Crystal & Space group & Theory & Remark & Alloy formation enthalpy from the Pm$\bar{3}$m parent compounds MgY$_3$O and MgIn$_3$O [meV/atom] \\
\hline
MgY$_2$InO & P4/mmm & r²SCAN & doubtful: the cell and its end members may not have kept one structure & -237.2 \\
MgYIn2O & P4/mmm & HSE06 & doubtful: the cell and its end members may not have kept one structure & -305.3 \\